First-principles data

| Compound | Space group | Theory | Result |
|---|---|---|---|
| Y$_{2}$ScInN | #123 | DFT (r2SCAN) | field gradient Vzz (Y) -13.4 ×10²¹ V/m²; field gradient's asymmetry (Y) 0.01; field gradient Vzz (Sc) -8.57 ×10²¹ V/m²; field gradient's asymmetry (Sc) 0.00; quadrupole coupling size (Sc) 45.6 MHz; highest NQR line (Sc) 9.77 MHz |
| LaMg$_{4}$Ni$_{2}$ | #136 | DFT (r2SCAN) | field gradient Vzz (La) 9.03 ×10²¹ V/m²; field gradient's asymmetry (La) 0.31; quadrupole coupling size (La) 45.0 MHz; highest NQR line (La) 9.55 MHz; field gradient Vzz (Mg) -1.39 ×10²¹ V/m²; field gradient's asymmetry (Mg) 0.49 |
| AgGaS2 | Pna21 | DFT (r2SCAN) | field gradient Vzz (Ag) 2.85 ×10²¹ V/m²; field gradient's asymmetry (Ag) 0.39; field gradient Vzz (Ga) -0.88 ×10²¹ V/m²; field gradient's asymmetry (Ga) 0.83; quadrupole coupling size (Ga) 3.65 MHz; highest NQR line (Ga) 2.02 MHz |
| Ce(AsO$_{4}$)F | #62 | DFT (r2SCAN) | field gradient Vzz (Ce) -13.7 ×10²¹ V/m²; field gradient's asymmetry (Ce) 0.94; field gradient Vzz (As) 4.45 ×10²¹ V/m²; field gradient's asymmetry (As) 0.24; quadrupole coupling size (As) 33.5 MHz; highest NQR line (As) 16.9 MHz |
| Ra4SiI4 | C2/m | r²SCAN+rVV10 | field gradient Vzz (Si) -0.80 ×10²¹ V/m²; field gradient's asymmetry (Si) 0.32 |
| Ba$_{5}$La$_{3}$Se$_{8}$ | #166 | r²SCAN+rVV10 | field gradient Vzz (La) 1.77 ×10²¹ V/m²; field gradient's asymmetry (La) 0.72; quadrupole coupling size (La) 8.82 MHz; highest NQR line (La) 1.79 MHz |
| Ag$_{2}$CdSiTeS$_{3}$ | #8 | DFT (r2SCAN) | field gradient Vzz (Te) 38.6 ×10²¹ V/m²; field gradient's asymmetry (Te) 0.76 |
| Ti$_{4}$In$_{3}$ | #191 | DFT (r2SCAN) | field gradient Vzz (In) -11.9 ×10²¹ V/m²; field gradient's asymmetry (In) 0.47; quadrupole coupling size (In) 222 MHz; highest NQR line (In) 36.3 MHz |
| ordered Mg$_{0.5}$Zn$_{0.5}$ | #65 | DFT (r2SCAN) | field gradient Vzz (Mg) -0.10 ×10²¹ V/m²; field gradient's asymmetry (Mg) 0.82; quadrupole coupling size (Mg) 0.499 MHz; highest NQR line (Mg) 0.136 MHz; field gradient Vzz (Zn) -2.20 ×10²¹ V/m²; field gradient's asymmetry (Zn) 0.30 |
| YPd$_{7}$As$_{2}$ | #139 | DFT (r2SCAN) | field gradient Vzz (Y) -0.45 ×10²¹ V/m²; field gradient's asymmetry (Y) 0.00; field gradient Vzz (As) 2.52 ×10²¹ V/m²; field gradient's asymmetry (As) 0.00; quadrupole coupling size (As) 18.9 MHz; highest NQR line (As) 9.46 MHz |
| monoclinic Am₃Mn₄YO₁₂ | Pm | r²SCAN+U | field gradient Vzz (Y) -6.84 ×10²¹ V/m²; field gradient's asymmetry (Y) 0.73 |
| ScPuI$_{4}$ | #10 | r²SCAN+rVV10 | field gradient Vzz (Sc) -1.60 ×10²¹ V/m²; field gradient's asymmetry (Sc) 0.71; quadrupole coupling size (Sc) 8.51 MHz; highest NQR line (Sc) 1.73 MHz |